compound, system, method, remark, result
non-crystalline In-Ga oxide of metal composition In:Ga = 1:5, "Ga atom (bonded to 5 O; to 4 O without the defect; 3.80 Å from the defect) at an O vacancy (charge +2; the missing O was bonded to 3 Ga; nearest metals Ga at 2.1 Å, Ga at 2.3 Å, Ga at 2.7 Å, Ga at 2.7 Å and Ga at 3.8 Å)", LAK on r2SCAN geometries, such values missed their lab check; a learned potential made the glass, C_Q(⁷¹Ga) 13.4 MHz
non-crystalline Ga-Zn oxide of metal composition Ga:Zn = 1:2, "Ga atom (neighbours O at 1.83, 1.84, 1.87 and 1.89 Å; nearest metal Zn at 3.08 Å; 1.97 Å from the defect) at an O vacancy (charge +2; the missing O was bonded to 1 Ga and 2 Zn; nearest metals Zn at 2.0 Å, Ga at 2.0 Å, Zn at 2.2 Å, Ga at 3.2 Å and Zn at 3.2 Å)", r2SCAN, such values missed their lab check; a learned potential made the glass; includes a lasting rearrangement of the glass, C_Q(⁷¹Ga) -13.4 MHz; asymmetry η_Q of the quadrupole coupling tensor 0.79
amorphous Ga-Zn oxide (Ga:Zn = 5:1), "Ga atom (bonded to 4 O; 2.47 Å from the defect) at interstitial H (charge -1; as a hydroxyl; nearest metals Ga at 2.4 Å, Ga at 2.5 Å, Ga at 2.6 Å, Ga at 2.6 Å and Ga at 2.9 Å)", HSE06 on r2SCAN geometries, such values missed their lab check; a learned potential made the glass; metals trap two of the electrons; includes a lasting rearrangement of the glass, C_Q(⁷¹Ga) -32.1 MHz
non-crystalline Ga-Zn oxide of metal composition Ga:Zn = 1:1, "Ga atom (bonded to 4 O at 1.84 to 1.87 Å) (the higher in coupling of 2 such), defect-free, melt-quenched sample 6", HSE06 on r2SCAN geometries, such values missed their lab check; a learned potential made the glass, C_Q(⁷¹Ga) -4.5 MHz
amorphous Ga2O3, "Ga atom (bonded to 5 O at 1.88 to 1.92 Å), defect-free, melt-quenched sample 5", r2SCAN, such values missed their lab check; a learned potential made the glass, C_Q(⁷¹Ga) 13.8 MHz; asymmetry η_Q of the quadrupole coupling tensor 0.77
non-crystalline Ga-Zn oxide of metal composition Ga:Zn = 2:1, "Ga atom (neighbours O at 1.86, 1.87, 1.89 and 2.18 Å; H at 1.72 Å; nearest metal Ga at 2.87 Å; 1.72 Å from the defect) at an O vacancy holding one H (charge -1; as H on metal; the missing O was bonded to 2 Ga and 1 Zn; nearest metals Ga at 1.8 Å, Ga at 1.9 Å, Ga at 3.1 Å, Ga at 3.1 Å and Zn at 3.3 Å)", r2SCAN, such values missed their lab check; a learned potential made the glass; metals trap two of the electrons, C_Q(⁷¹Ga) 13.5 MHz; asymmetry η_Q of the quadrupole coupling tensor 0.26
a-InGaZnO (In:Ga:Zn = 3:2:1), "Ga atom (bonded to 4 O; 2.57 Å from the defect) at interstitial H (charge -1; as a hydroxyl; nearest metals In at 2.4 Å, Zn at 2.4 Å, In at 2.5 Å, Ga at 2.6 Å and In at 3.1 Å)", HSE06 on r2SCAN geometries, "such values missed their lab check; a learned potential made the glass; metals trap two of the electrons, and in HSE06 such forms are almost never as stable as charge +1", C_Q(⁷¹Ga) 14.1 MHz
amorphous In-Ga-Zn oxide (In:Ga:Zn = 2:1:3), "Ga atom (bonded to 5 O; 2.99 Å from the defect) at an O vacancy (charge +2; the missing O was bonded to 2 In and 1 Zn; nearest metals In at 2.3 Å, In at 2.5 Å, Zn at 2.8 Å, Ga at 2.9 Å and Ga at 3.0 Å)", HSE06 on r2SCAN geometries, such values missed their lab check; a learned potential made the glass, C_Q(⁷¹Ga) -14.5 MHz
a-InGaZnO (In:Ga:Zn = 5:1:3), "Ga atom (bonded to 4 O at 1.81 to 1.89 Å) (the higher in coupling of 2 such), defect-free, melt-quenched sample 5", HSE06 on r2SCAN geometries, such values missed their lab check; a learned potential made the glass, C_Q(⁷¹Ga) -10.2 MHz
non-crystalline InGaZnO4 formed by cooling at 3 kelvin per picosecond, "Ga atom (bonded to 4 O; 3.71 Å from the defect) at an O vacancy holding one H (charge -1; as H on metal; the missing O was bonded to 1 In, 1 Ga and 1 Zn; nearest metals Zn at 1.7 Å, In at 2.0 Å, Ga at 2.6 Å, Ga at 3.4 Å and Ga at 3.6 Å)", HSE06 on r2SCAN geometries, "such values missed their lab check; a learned potential made the glass; metals trap two of the electrons, and in HSE06 such forms are almost never as stable as charge +1", C_Q(⁷¹Ga) -27.5 MHz
amorphous In-Ga oxide (In:Ga = 1:2), "Ga atom (bonded to 4 O; 3.13 Å from the defect) at an O vacancy holding two H (charge 0; as two H on metals; the missing O was bonded to 1 In and 2 Ga; nearest metals Ga at 2.0 Å, Ga at 2.2 Å, In at 2.3 Å, Ga at 2.8 Å and Ga at 3.5 Å)", LAK on r2SCAN geometries, such values missed their lab check; a learned potential made the glass, C_Q(⁷¹Ga) 25.8 MHz
non-crystalline In-Ga oxide of metal composition In:Ga = 1:1, "Ga atom (bonded to 5 O at 1.82 to 2.17 Å), defect-free, melt-quenched sample 5", r2SCAN, such values missed their lab check; a learned potential made the glass, C_Q(⁷¹Ga) -31.5 MHz; asymmetry η_Q of the quadrupole coupling tensor 0.67